According to PBE+U, Na2CrO3 (Fddd) has a heat of formation of -1.99 eV/atom. According to DFT-LDA, Ga2TeSe (R3m) (+2% biaxial strain in the (0001) plane, other dimensions held) (remark: without LO-TO splitting) has a highest optical phonon frequency at Γ of 292 cm^-1. According to DFT (PBE), AgAuSn2 (P-3m1) has a calculated Eg of 0.00 eV. At the PET-MAD-S 1.6 (machine-learned potential) level, O4TiW (Cmmm) (+1% uniaxial strain along [010]) shows a volume of 10.9 A^3/atom. According to DFT (PBEsol), AlN3Sc2 (Immm) (+6.75% shear strain between [001] and [100]) has an E_strain of 18.94 meV per atom and a tangential stress of 8.861 GPa. According to PBE+U, TiVO4 (I-4m2) (-0.5% uniaxial strain along [001]) has a DOS near EF (about ±0.2 eV) of 0.608 states/eV per atom, a spin polarisation in the vicinity of the Fermi level of 100 % and a largest atomic spin magnetic moment of 1.129 Bohr magnetons. At the DFT (PBEsol) level, GeTa (F-43m) (remark: without LO-TO splitting) shows a highest optical phonon frequency at Γ of 243 cm^-1. According to DFT (PBE), Al2Zr (Fddd) has a volume of 19.0 A^3/atom.